Simulation summary

We ran PBE on Mo6AgS8 (R-3) (+0.75% uniaxial strain along [1-100]) and found that its c lattice constant is 10.81 Å, its D_calc is 5.615 g/cm3, its ⟨dNN⟩ is 2.422 Å, its smallest first-neighbour distance of sulfur is 2.403 Å, its first-shell S bond distance (max.) is 2.478 Å and its strain averaged over the two transverse directions is -0.214 %. When unstrained Mo6AgS8 (rhombohedral, R-3) is measured, a = 9.32, c = 10.83 Å (hexagonal axes).